Simulation summary

the reaction CH3C(C)CHC(CH)CH3* + O* → CH3C(CH)CHC(C)CH2* + OH* on Ru(10-15); RPBE//rev-vdW-DF2 (remark: not checked against measurements); reaction energy (each species adsorbed separately) -0.30 eV
MoF* + * → Mo* + F* on Mo(111), with * a surface site; RPBE//rev-vdW-DF2 (remark: this method puts whole depositions too far uphill); reaction energy (each species adsorbed separately) 0.21 eV
hydroxylated (101) surface of α-cristobalite SiO₂, 4.9 OH nm⁻², all single silanols, reaction O-SiMe2(NMe2)* + O3 → O-SiMe2(NMeCH2-OOOH)* (oxidant's insertion; following O-H* + SiMe2(NMe2)2 → O-SiMe2(NMe2)* + HNMe2; the grafted Si is bonded to one O of the surface), in-plane supercell area 1.63 nm²; HSE06-D3(BJ)//r²SCAN+rVV10 (remark: not checked against measurements); reaction energy (from the separated reactants to the product) -2.12 eV; reaction energy (from the separated reactants to the product, at the best site found) -2.52 eV